First-principles data

At the BEEF-vdW level, ScIr2Ge (I4/mmm) (remark: doubtful: it includes the strain energy of another functional's geometry) shows an E_form of -0.66 eV per atom.